We ran r2SCAN + Boltzmann transport with a constant mean free path on CaRh2P2 (I4/mmm) (r2SCAN structure) (remark: this method missed its lab check; the bands' parts of the mean Hall coefficient nearly cancel, so unequal scattering could change even its sign; so anisotropic that a polycrystal's value can lie far from the mean) and found that its ordinary Hall coefficient for B ∥ a and ω_cτ ≪ 1 at 295 K (R_H < 0 for electrons) is 0.987 ×10⁻¹⁰ m³/C, its R_H (ordinary, B → 0, B ∥ c, T = 295 K, negative if electron-like) is 2.32 ×10⁻¹⁰ m³/C and its orientation-averaged normal Hall coefficient at 295 K (low field, negative for n-type conduction) is 1.43 ×10⁻¹⁰ m³/C.